Simulation summary

| Crystal | Space group | Method | Energy of formation [eV per atom] | observed |
|---|---|---|---|---|
| O₁₂TeY₆ | #148 | HSE06 hybrid DFT | -3.25 | - |
| LaPtSn | P-62m | r2SCAN meta-GGA | -1.16 | - |
| CaN₂Zr | #166 | r2SCAN meta-GGA | -1.77 | - |
| B₂CeOs₂Rh | #65 | r2SCAN meta-GGA | -0.55 | - |
| BaZr4Te8 | P-3m1 | r2SCAN+rVV10 | -1.18 | - |
| Ca₃O₇V₂ | #36 | r2SCAN+U | -2.99 | - |
| AlCuSSe | #24 | B3LYP | -1.00 | - |
| Th2CI3 | C2/m | r2SCAN meta-GGA | -1.20 | - |
| SnGe2Si | I-42d | r2SCAN meta-GGA | 0.04 | - |
| Hf₄N₃ | #166 | r2SCAN meta-GGA | -1.72 | - |
| wurtzite BP | - | r2SCAN meta-GGA | -0.47 | BP (phase not stated): formation enthalpy = -27.6 kcal/mol (298 K, crystalline, fluorine bomb calorimetry) |
| CuKS | #62 | r2SCAN meta-GGA | -0.87 | - |
| ordered In₀.₁₂₅Al₀.₈₇₅Sb | #216 | r2SCAN+rVV10 | -0.23 | - |
| Mg2SnSiN4 | I-42m | r2SCAN meta-GGA | -0.86 | - |
| LaOSn | #129 | r2SCAN+rVV10 | -2.40 | - |
| CaF₈HfLi₂ | #82 | r2SCAN+rVV10 | -3.90 | - |
| Bi₅Sc₆Te | #12 | r2SCAN+rVV10 | -0.95 | - |
| NTa₂Zr | #129 | r2SCAN+rVV10 | -0.98 | - |
| CrTaO4 | I41md | r2SCAN meta-GGA | -2.83 | - |
| SrZn2As2 | P-3m1 | r2SCAN meta-GGA | -0.82 | - |
| Co₂FeSc | #166 | r2SCAN meta-GGA | -0.23 | - |
| Cu₄P₃Sr | #123 | r2SCAN meta-GGA | -0.46 | - |
| D023-Ga₃Zr | - | DFT-LDA | -0.56 | - |
| chalcopyrite GeMgP₂ | - | r2SCAN+rVV10 | -0.39 | - |
| Pd₄Si | #87 | r2SCAN meta-GGA | -0.34 | - |
| As₂PSr | #12 | r2SCAN meta-GGA | -0.74 | - |
| Ba₂Si₃ | #63 | r2SCAN meta-GGA | -0.47 | - |
| Bi₄La₂O₉ | #5 | r2SCAN meta-GGA | -2.09 | - |
| monoclinic FeO₄P | - | r2SCAN+U | -2.19 | FeO4P (heterosite, Pnma): formation enthalpy = -299.6 kcal/mol |
| ordered In₀.₁₂₅Al₀.₈₇₅N | #8 | r2SCAN meta-GGA | -1.39 | - |
| Be₄LiP₃ | #166 | HSE06 hybrid DFT | -0.44 | - |
| cubic perovskite BaNbO₃ | #221 | r2SCAN+rVV10 | -3.19 | - |